DFT results

Cl_{i} in rhombohedral molybdenum(IV) sulfide was studied in HSE06, where its distance between Cl and its nearest neighbor S in the +1 charge state equals 1.91 angstrom and its distance between Cl and its nearest neighbor S in the -1 charge state equals 2.50 angstrom.